Simulation summary

Formula  Symmetry  System  Functional  Remark  Result
HF2⁻-induced splitting of NbO(OH)2-ONbO(OH)2 (Nb2O5 model cluster) at its Nb–O bond under aqueous conditions  -  explicit solvation by 3 further H2O, 1 mol dm⁻³ etchant, mechanism in which the metal first coordinates the new ligand  PBE0-D3(BJ)/SMD//B3LYP-D4  this method missed its lab check; rough, as its top isn't a saddle; the metal has fewer neighbors than in many solids, so may react far more easily than its film; the metal may hold too few waters; ωB97M-V's barriers on metals are below measured ones; forms with a further bridge, which can be much lower, were left out  Gibbs energy barrier at 25 °C (largest rise from the reactants or any minimum reached first) 45.7 kJ/mol; log10 of the Eyring rate per bond in s⁻¹ (25 °C, 1 mol/L of etchant) 4.8
Zn(C2H5)2 on C2H5-precovered Ru(0001) (4.9 C2H5/nm²)  -  in-plane cell area 1.02 nm²  rev-vdW-DF2  an adsorbed state may be short-lived; the layer has a lower arrangement that the search missed; the search may have missed a lower arrangement of the layer  net Bader charge on the adsorbate -0.10 e; work function change on adsorption 0.25 eV; highest harmonic wavenumber of the adsorbate 3009 cm-1
bare β-Mo2N(001)  -  recoil ejection of Mo from the surface, PKA: Mo with 2 Mo–N bonds to the surface, depth from topmost atom: 0.43 Å, E_PKA = 7.835 eV, direction: outward normal, cell: 1.44 nm², temperature: 0 K, one trajectory  r²SCAN molecular dynamics  -  force pulling the Mo back (at 14.6 fs) 2.82 eV/Å; force pulling the Mo back (at 27.37 fs) 2.94 eV/Å; force pulling the Mo back (at 44.12 fs) 3.16 eV/Å; force pulling the Mo back (at 63.76 fs) 2.43 eV/Å; force pulling the Mo back (at 89.03 fs) 1.30 eV/Å; force pulling the Mo back (at 122.71 fs) 0.81 eV/Å
hydroxylated α-Al2O3(0001), with 15.3 bridging OH per nm²  -  reaction O-H* + O-Al(iBu)2* → (O)2Al(iBu)* + isobutane (later ligand exchange; following O-H* + Al(iBu)3 → O-Al(iBu)2* + isobutane; the grafted Al is bonded to one O and one OH of the surface), 1.37 nm² cell  r²SCAN+rVV10  this method missed its lab check on barriers  activation barrier 0.79 eV; reverse barrier (from the adsorbed products) 0.82 eV
CH3CH2OH* → CH2CH2OH* + H* on Ir(111) with 2.5 Me-amd per nm²  -  1.61 nm² cell, Me-amd: N,N'-dimethylacetamidinate  harmonic transition-state theory on optB88-vdW//rev-vdW-DF2  the same calculation in rev-vdW-DF2 missed its lab check on clean surfaces' barriers  log10 of the forward rate constant in s⁻¹ (200 °C) 0.9; log10 of the forward rate constant in s⁻¹ (300 °C) 2.8; log10 of the forward rate constant in s⁻¹ (400 °C) 4.2; log10 of the backward rate constant in s⁻¹ (300 °C, per site at unit coverages) 5.8
adsorbed CF4 on Rh(100)  -  -  rev-vdW-DF2  -  longest F-C bond length within the adsorbate 1.34 Å
hydroxylated monoclinic HfO2(-111), with 2.3 terminal OH and 2.3 bridging OH per nm²  -  surface O atom (bonded to H and 2 Hf, and to W of the adsorbate; donating an H bond to O; 0.5 Å below the adsorbate-free surface's top heavy atom) beside the adsorbed product of the step W(CO)6 → W(CO)5* + CO, coverage 0.76 per nm²  r²SCAN on r²SCAN+rVV10 geometries  the product may have lower forms  Bader charge of O (ground state) -1.38 e; Bader charge of O (with the core hole, counting its charge) -0.86 e
(2×1) Ge(100) with one hydrogen atom chemisorbed on each atom of the surface dimers  -  etch step F2(g) → 2 F (together on a further Ge), with the surface's Ge-Ge parted (the first reaction of F2 near the Ge-Ge dimer bond of (*Ge)2(*GeH)GeF), simulation cell of 1.28 nm²  HSE06-D3(BJ)//r²SCAN+rVV10  not checked against measurements; a state is metallic, and so sensitive to the k-mesh; a state may be no true minimum; a structure isn't fully relaxed; its electronic state is in doubt  adsorption energy before reaction (negative if bound) -0.03 eV
the gas-phase protolysis Ru(dmpd)2 + CH3OH → Ru(CH3O)(dmpd) + Hdmpd  -  Hdmpd: 2,4-dimethyl-1,3-pentadiene, dmpd: 2,4-dimethylpentadienyl  r²SCAN-D4//ωB97X-D3(BJ)  the same calculation in ωB97M-V missed its lab check on activation energies; the saddle lies below the separated products  activation enthalpy at 298 K (from separated reactants, singlet path) 34.1 kJ/mol
OH-terminated amorphous InGaZnO4 (6.9 OH nm⁻²)  -  band of the bend of OH bonded to Al and In (the higher in wavenumber of 2 such; one mode per cell) at the reacting site before the step O-AlCl2* + H2O → O-AlCl(OH)* + HCl (earlier: AlCl3 monomer binds at O-H and loses Cl as HCl), in-plane cell area of 1.2 nm²  rev-vdW-DF2  such values missed their lab check in r2SCAN+rVV10; one small patch, and a learned potential made the glass  harmonic wavenumber 1168 cm-1
ZnTe (F-43m) at 6.25% Al occupancy of the Zn site (1.1×10²¹ Al atoms per cm³)  -  ordered neutral dopants, r2SCAN+rVV10 lattice parameters of the pristine host, spin-orbit coupling neglected  LAK on r²SCAN geometries  not checked against measurements  shift of the valence band edge on doping (aligned at the host's cores) -0.094 eV; spectral weight kept by the valence band edge 97 %; share of the valence band edge on Al 0.3 %; shift of the conduction band edge on doping (aligned at the host's cores) -0.117 eV; spectral weight kept by the conduction band edge 95 %; share of the conduction band edge on Al 6.0 %
amorphous In-Ga-Zn oxide (In:Ga:Zn = 2:1:2)  -  O atom (bonded to 2 In and 1 Ga; 3.53 Å from the defect) at two interstitial H from a split H2 (charge 0; as one H on metal and a hydroxyl; the metals nearest to either H are In at 1.9 Å, Zn at 2.4 Å, Zn at 2.4 Å, Zn at 2.5 Å and Zn at 2.5 Å)  LAK on r²SCAN geometries  such values missed their lab check; a learned potential made the glass  quadrupole coupling C_Q of ¹⁷O 5.53 MHz
first intermediate in the aqueous cleavage of the Si-O bond of Si(CH3)(OH)2-OSi(OH)3 (a cluster model of a low-k organosilicate) by HF2⁻ with NH4⁺  -  3 further explicit waters, etchant at 1 mol/L, its parts already together, associative path; at this point: adduct  B3LYP-D4/C-PCM  -  Si-O distance (bond to the leaving group) 1.654 Å; Si-F distance (new bond) 1.738 Å; angle between the new bond and the bond to the leaving group 93 degrees
α-cristobalite SiO2(101) with 4.9 single silanols per nm²  -  band of the antisymmetric N-C stretch of CH3 bonded to N (mixed with the rock of CH3 bonded to N; one mode per cell) at the reacting site after the step O-Hf(C5H5)(NMe2)2* → O-HfH(C5H5)(NMe2)* + MeN=CH2 (earlier: HfCp(NMe2)3 binds at O-H and loses NMe2 as HNMe2), 1.6 nm² cell  DFT (PBEsol)  not checked against measurements; the product may have lower forms; rough, from few k-points  infrared intensity (per cell, summed over both in-plane directions) 1.5 km/mol
β-phase Ga2O3 (010) facet with a hydroxyl layer of 5.8 terminally bound and 5.8 bridge-bonded OH per nm²  -  C atom (in C8H24N4Ta; bonded to 3 H and N; one of 8 alike) of the adsorbed product of the step O-H* + Ta(NMe2)5 → O-Ta(NMe2)4* + HNMe2, surface concentration Γ = 0.73 nm⁻²  r²SCAN ΔSCF on r²SCAN+rVV10 geometries  not checked against measurements; the product may have lower forms  core-level C 1s binding-energy shift (relative to C bonded to 3 H and N in gaseous Ta(NMe2)5) -0.48 eV; initial-state part of the C 1s shift (relative to C bonded to 3 H and N in gaseous Ta(NMe2)5) 0.22 eV; final-state (screening) part of the C 1s shift (relative to C bonded to 3 H and N in gaseous Ta(NMe2)5) -0.70 eV
SnCu3(100) surface  Pmmn  D0a structure, axes b < c < a, 16.4 Å slab, relaxed in the 1×1 cell, cut between atomic planes 1.35 Å apart, with Cu and Sn outermost on one side and Cu on the other, on the side cut with Cu and Sn outermost, for the Cu atom 0.29 Å below the outermost atom  r2SCAN meta-GGA  -  outward displacement from the bulk site -0.19 Å; lateral displacement from the bulk site 0.22 Å; Bader charge -0.08 e; shortest Cu-Sn distance 2.567 Å